Compound	System	Theory	Remark	Result
clean (0001) surface of ruthenium	reaction HfCp2Me2 → C12H15Hf* + H* (by C-H scission; HfCp2Me2 = bis(cyclopentadienyl)dimethylhafnium) at a full inhibitor layer of aniline (bound by aniline → C6H6N* + ½ H2; 1.9 per nm²), less one molecule per cell,, 1.57 nm² cell	rev-vdW-DF2//r2SCAN+rVV10	not checked against measurements	ΔE<sub>TS</sub> (vs. separated reactants) -0.69 eV; energy barrier with respect to the adsorbed state 0.63 eV; shift of the transition-state energy by the inhibitor, inhibited less uninhibited surface, each at its best site 0.34 eV; ΔE<sub>rxn</sub> (separated reactants → adsorbed products) -1.66 eV
clean (110) surface of molybdenum	reaction MoF6 → MoF4* + F* + F* at a full inhibitor layer of bis(dimethylamino)dimethylsilane (bound by SiMe2(NMe2)2 → SiC6H17N2* + ½ H2; 2.0 per nm²), less one molecule per cell,, 1.54 nm² cell, gas at 10 Pa	transition-state theory on r2SCAN+rVV10	not checked against measurements; an upper limit; with estimated vibrations	log10 of the net rate per site in s⁻¹ at 250 °C, ignoring competing reactions 4.2; log10 of the net rate per site in s⁻¹ at 400 °C, ignoring competing reactions 4.1; log10 of the net rate per site in s⁻¹ at 550 °C, ignoring competing reactions 4.1
clean (110) surface of tungsten	reaction [C4H9S]* + SiH(NMe2)3 → NMe2* + [C4H9S]SiH(NMe2)2 (SiH(NMe2)3 = tris(dimethylamino)silane) at a full inhibitor layer of butanethiol (bound by BuSH → C4H9S* + ½ H2; 6.1 per nm²), 1.48 nm² cell, gas at 10 Pa	transition-state theory on optB88-vdW//r2SCAN+rVV10	not checked against measurements; from a constrained structure, not a true saddle; with estimated vibrations	decadic logarithm of the rate coefficient in s⁻¹ for reaction out of the adsorbed state at 250 °C -87.0
amorphous Al<sub>2</sub>O<sub>3</sub> with an OH density of 7.2 nm⁻², functionalized through Ru(chd)(CO)<sub>3</sub> → Ru(chd)(CO)<sub>2</sub>* + CO, chd = cyclohexadiene	reaction Ru(chd)(CO)2* + H2 → Ru(chd)(CO)(H2)* + CO, 1.11 nm² cell	r2SCAN+rVV10	one patch of a glass that a learned potential made; the slab has a lower form	Ru–H separation at the saddle point for the bond that forms 2.63 Å; d<sub>TS</sub>(Ru–C) of the bond cleaved in the reaction 2.67 Å; minimum possible magnitude of the transition state's imaginary frequency 266 1/cm
a-Ta<sub>2</sub>O<sub>5</sub> slab with 4.7 surface OH per nm²	reaction O-H* + MoCl5 → O-MoCl4* + HCl at a full inhibitor layer of trimethoxy(propyl)silane (bound by Si(nPr)(OMe)3 + H* → SiC5H13O2* + CH4O; 1.6 per nm²), less one molecule per cell,, 1.27 nm² cell	HSE06-D3(BJ)//r2SCAN+rVV10	not checked against measurements; one patch of a glass that a learned potential made; the slab has a lower form	ΔE<sub>TS</sub> (vs. separated reactants) -1.04 eV; energy barrier with respect to the adsorbed state 0.50 eV; shift of the transition-state energy by the inhibitor, inhibited less uninhibited surface, each at its best site 1.41 eV; ΔE<sub>rxn</sub> (separated reactants → adsorbed products) -1.76 eV; ΔE, separated reactants → separated products -1.50 eV
disordered RuO<sub>2</sub> layer on Ru(0001), with 3.8 OH per nm² (a model of ruthenium's native oxide)	bis(ethylcyclopentadienyl)ruthenium adsorbed on a full inhibitor layer of acetylacetone (enol) (bound by Hacac + OH* → C5H7O2* + H2O; 2.5 per nm²), 1.57 nm² cell	rev-vdW-DF2//r2SCAN+rVV10	not checked against measurements; its electronic state is in doubt; one patch of a glass that a learned potential made	molecular adsorption energy (negative if bound) -1.14 eV
clean (111) surface of iridium	reaction Ru(EtCp)2 → C14H17Ru* + H* (by C-H scission; Ru(EtCp)2 = bis(ethylcyclopentadienyl)ruthenium), 1.02 nm² cell	r2SCAN+rVV10	not checked against measurements	reaction energy before product desorption, relative to the separated reactants, with the surface annealed -2.85 eV
hydroxylated SiO<sub>2</sub>(101) in the α-cristobalite phase with 4.9 single (Q³) silanol sites per nm²	tetrakis(ethylmethylamido)hafnium adsorbed, 1.63 nm² cell	optB88-vdW//r2SCAN+rVV10	not checked against measurements	molecular adsorption energy (negative if bound) -1.46 eV
amorphous HfO2 with 6.7 F per nm²	MoCl5 adsorbed on a full inhibitor layer of butanethiol (bound by BuSH + F* → C4H9S* + HF; 4.2 per nm²), less one molecule per cell,, 1.19 nm² cell, gas at 10 Pa	transition-state theory on r2SCAN+rVV10	not checked against measurements; one patch of a glass that a learned potential made; the slab has a lower form; with estimated vibrations	log10 of the equilibrium fractional coverage of the molecular (non-dissociated) precursor state at 400 °C, ignoring its reactions -7.0
O-Mo(CO)3(cht·H)*-decorated amorphous TiO2 (4.1 OH per nm²), made by O-H* + Mo(cht)(CO)3 → O-Mo(CO)3(cht·H)*	reaction Mo(CO)3(cht·H)* + H2 → Mo(CO)2(cht·H)(H2)* + CO, 1.46 nm² cell, gas at 10 Pa	transition-state theory on HSE06-D3(BJ)//r2SCAN+rVV10	not checked against measurements; one patch of a glass that a learned potential made	Arrhenius activation energy for desorption of the gaseous product at 250 °C 0.26 eV; 250 °C desorption rate constant of the gaseous product, as log10(k/s⁻¹) 13.0
amorphous MoO3 with 4.1 OH per nm² (a model of molybdenum's native oxide)	reaction O-H* + MoO2Cl2 → O-MoO2Cl* + HCl at a full inhibitor layer of pyridine (bound by pyridine → C5H4N* + H*; 2.0 per nm²), 1.46 nm² cell	r2SCAN+rVV10	not checked against measurements; one patch of a glass that a learned potential made	ΔE<sub>rxn</sub> (separated reactants → adsorbed products) -0.79 eV
clean (111) surface of copper	reaction C3H7O* + H2 → iPrOH + H* at a full inhibitor layer of isopropanol (bound by iPrOH → C3H7O* + ½ H2; 3.4 per nm²), 1.48 nm² cell, gas at 10 Pa	transition-state theory on optB88-vdW//r2SCAN+rVV10	r2SCAN+rVV10 missed its lab check on layers' densities and losses	Arrhenius activation energy E<sub>a</sub> with the adsorbed state as initial state, T = 250 °C 0.57 eV; decadic logarithm of the rate coefficient in s⁻¹ for reaction out of the adsorbed state at 250 °C 5.6; log10(k<sub>rev</sub>/s⁻¹) at 250 °C 6.0; Arrhenius activation energy for desorption of the gaseous product at 250 °C 0.53 eV; 250 °C desorption rate constant of the gaseous product, as log10(k/s⁻¹) 11.0; lg of the reactive collision probability at the surface at 250 °C -7.7
bare TiN(100)	MoO2Cl2 adsorbed on a full inhibitor layer of methanesulfonic acid (bound by MeSO3H → CH3SO3* + ½ H2; 5.6 per nm²), 1.78 nm² cell, gas at 10 Pa	transition-state theory on optB88-vdW//r2SCAN+rVV10	not checked against measurements; its electronic state is in doubt; with estimated vibrations	log10 of the equilibrium fractional coverage of the molecular (non-dissociated) precursor state at 400 °C, ignoring its reactions -9.5
amorphous Si3N4 with 4.3 NH2 and 4.3 NH per nm²	reaction N-H* + Ru(EtCp)(NC4H4) → N-Ru(NC4H4)* + EtCpH (Ru(EtCp)(NC4H4) = (ethylcyclopentadienyl)(pyrrolyl)ruthenium), 1.16 nm² cell, gas at 10 Pa	transition-state theory on r2SCAN+rVV10	this method missed its lab check on sticking probabilities; a structure isn't fully relaxed; its edge-sharing tetrahedra may be unusually reactive; one patch of a glass that a learned potential made; the product can fall back, so it assumes a further step that takes 1 s; the slab has a lower form	log10 of the net rate per site in s⁻¹ at 350 °C, ignoring competing reactions -20.0; log10 of the net rate per site in s⁻¹ at 450 °C, ignoring competing reactions -16.7
clean CoSi<sub>2</sub>(111) terminated by a Si-Co-Si trilayer	MoCl5 adsorbed on a full inhibitor layer of (dimethylamino)trimethylsilane (bound by SiMe3(NMe2) → SiC5H14N* + H*; 2.7 per nm²), less one molecule per cell,, 1.10 nm² cell	r2SCAN+rVV10	not checked against measurements; the adsorbed precursor is ionized, so this holds only at about one per cell	molecular adsorption energy (negative if bound) -1.38 eV
wurtzite-type CoO(0001) surface with a bridging OH coverage of 5.7 nm⁻² (model of the native oxide of Co)	reaction O-[C6H11]* + HfCl4 → O-HfCl3* + [C6H11]Cl* at a full inhibitor layer of 3-hexyne (bound by hexyne + H* → C6H11*; 2.8 per nm²), less one molecule per cell,, 1.40 nm² cell	r2SCAN+rVV10	not checked against measurements; an unconfirmed saddle	ΔE<sub>TS</sub> (vs. separated reactants) -0.09 eV; energy barrier with respect to the adsorbed state 2.98 eV
clean NiAl(110)	reaction Ru(tmm)(CO)3 → Ru(tmm)(CO)2* + CO* (Ru(tmm)(CO)3 = tricarbonyl(trimethylenemethane)ruthenium), 0.92 nm² cell, gas at 10 Pa	transition-state theory on r2SCAN+rVV10	this method missed its lab check on sticking probabilities; a higher saddle may lie on the way; a lower path may exist; the adsorbed molecule has a nearly broken bond; with estimated vibrations	log10 of the prefactor of the reaction from the adsorbed state in s⁻¹ at 250 °C 13.7; decadic logarithm of the rate coefficient in s⁻¹ for reaction out of the adsorbed state at 250 °C 5.1
bare cubic TaN(100), distorted	HfCl4 adsorbed on a full inhibitor layer of pyridine (bound by pyridine → C5H4N* + ½ H2; 5.2 per nm²), less one molecule per cell,, 1.54 nm² cell, gas at 10 Pa	transition-state theory on rev-vdW-DF2//r2SCAN+rVV10	not checked against measurements; its electronic state is in doubt; the ideal slab's distortion is peculiar to this cell; with estimated vibrations	log10 of the equilibrium fractional coverage of the molecular (non-dissociated) precursor state at 250 °C, ignoring its reactions 0.0
amorphous WO3 with 4.1 OH per nm² (a model of tungsten's native oxide), carrying the product of O-H* + MoO2Br2 → O-MoO2Br* + HBr	H2 adsorbed, 1.46 nm² cell	optB88-vdW//r2SCAN+rVV10	not checked against measurements; one patch of a glass that a learned potential made	molecular adsorption energy (negative if bound) -0.14 eV
Ge(100)-2×1:H, with a single H on every dimer atom	reaction Ge-H* + HfCl4 → Ge-HfCl3* + HCl, 1.28 nm² cell, gas at 10 Pa	transition-state theory on rev-vdW-DF2//r2SCAN+rVV10	this method missed its lab check on sticking probabilities; with estimated vibrations	decadic logarithm of the rate coefficient in s⁻¹ for reaction out of the adsorbed state at 250 °C -0.1
wurtzite CoO(0001) with 5.7 bridging OH per nm² (a model of cobalt's native oxide) versus amorphous SiO2 with 4.1 OH per nm²	initial uptake of Hf(NO3)4 with no inhibitor, precursor at 10 Pa	transition-state theory on rev-vdW-DF2//r2SCAN+rVV10 (no better than guessing on published processes)	this method missed its lab check on sticking probabilities; first steps on ideal surfaces, not a film's selectivity; one patch of a glass that a learned potential made; the slab has a lower form; this approach missed its lab check on selectivity; this method nearly closes the oxide's gap; uptake on oxidised Co may be too high	log₁₀ of the uptake-rate ratio of oxidized Co to SiO<sub>2</sub> at 150 °C 4.7; log₁₀ of the uptake-rate ratio of oxidized Co to SiO<sub>2</sub> at 250 °C 5.0; log₁₀ of the uptake-rate ratio of oxidized Co to SiO<sub>2</sub> at 350 °C 5.2